Calculated properties

formula	space group	system	method	remark	result
Heusler Co2FeSi	-	Rh replacing Si, 1 in 8	DFT-PBEsol	-	DOS spin polarization near EF -54.00 %; largest local magnetic moment (spin contribution) 2.751 μ_B
MgHoSn	I4/mmm	-	DFT-PBEsol	-	magnetic moment per atom 1.23 μB per atom
orthorhombic perovskite terbium cobaltite	-	-	DFT-PBEsol	-	electronic density of states near the Fermi level (within about 0.4 eV) 1.360 states/eV per atom; DOS spin polarization near EF -71.46 %; largest local magnetic moment (spin contribution) 5.962 μ_B
(0 1 0) TiGa2F8 surface	C2/m	3.4 Å film	DFT (LDA)	doubtful: it includes the strain energy of another functional's geometry	surface formation energy 0.94 J/m^2
CsCd2BO3Cl2	R32	-	mBEEF	-	cell volume per atom 27.5 Å³ per atom
Ca2PdH4	I4/mmm	Rh replacing Pd, 1 in 5	DFT-r2SCAN	-	lattice constant a 3.528 Å; cell parameter along the c axis 13.89 Å; mean distance between the dopant and its 2 nearest neighbours 1.674 Å; ΔV/V (per-atom volumes) -0.707 %
RuPt2CuAl2	P-4m2	neutral native Al interstitial, 24-atom cell, from the pure elements	DFT-HSE06	doubtful: it includes the strain energy of another functional's geometry	formation energy E_f -3.60 eV
In3GaP2As2	P-4m2	neutral P vacancy (next to 2 Ga and 2 In), 32-atom cell, from the pure elements	DFT-r2SCAN	-	formation energy E_f 2.82 eV
MgRh2Si	Cmcm	-	DFT-PBEsol	-	cell volume per atom 14.1 Å³ per atom
Hf3Zr3TiN8	R-3m	neutral antisite Zr on the Hf sublattice, 30-atom cell	DFT-PBEsol	-	electronic density of states near the Fermi level (within about 0.4 eV) 0.239 states/eV per atom
SrAu2ZnSn	I-4m2	Al substituting for Zn, 1 in 5	r2SCAN+rVV10	-	electronic density of states near the Fermi level (within about 0.4 eV) 0.423 states/eV per atom
Fr5HF4	I4/m	neutral Fr vacancy (next to 4 F and 2 H), 30-atom cell, from the pure elements	DFT-PBEsol	-	formation energy E_f 2.63 eV
CaCuAs	P31m	Cd substituting for Cu, 1 in 9	DFT-r2SCAN	-	substitution energy E_sub 0.68 eV
(1 0 0) Al3PAs2 surface	C2	5.9 Å film	HISS	-	ionization potential (IP) 6.03 eV
RhPtPd6	P4/mmm	neutral Pd vacancy (next to 8 Pd and 4 Pt), 32-atom cell	r2SCAN+rVV10	-	electronic density of states near the Fermi level (within about 0.4 eV) 1.580 states/eV per atom
Pd2AgAuZn	Cmcm	-	DFT-HSE06	-	formation energy -0.42 eV/atom
(1 1 0) Cs3IrH6 surface	Fm-3m	12.7 Å film	DFT-HSE06	-	surface formation energy 0.27 J/m^2
Pt5Al	P4/mmm	(110) surface, 9.8 Å film	MGGAC	-	E_vac − EF 5.29 eV
Ti3Zn3N	Fd-3m	Sn replacing Ti, 1 in 12	DFT-PBEsol	-	electronic density of states near the Fermi level (within about 0.4 eV) 0.645 states/eV per atom
Rb2NbCl6	Fm-3m	-	DFT-HSE06	-	electronic density of states near the Fermi level (within about 0.2 eV) 1.087 states/eV per atom
Ca2MgRh4As3	P-4m2	Bi replacing As (4-fold site), 1 in 12	HSEsol	-	electronic density of states near the Fermi level (within about 0.4 eV) 0.337 states/eV per atom
(1 0 1) Y5Pd4In surface	P4/mmm	13.7 Å film	rMS-RPBEl	doubtful: it includes the strain energy of another functional's geometry	surface formation energy 1.35 J/m^2
La8Sb5S3	R-3m	-	DFT-HSE06	-	electronic density of states near the Fermi level (within about 0.4 eV) 0.310 states/eV per atom; modulus of rigidity (Hill average) 37.38 GPa; aggregate Young's modulus Y (VRH) 93.83 GPa; elastic stiffness c11 110.4 GPa; elastic stiffness c12 34.11 GPa; elastic stiffness c13 47.59 GPa
LaRuIrP2	P4/nmm	neutral native La interstitial, 30-atom cell	DFT-r2SCAN	-	electronic density of states near the Fermi level (within about 0.4 eV) 0.353 states/eV per atom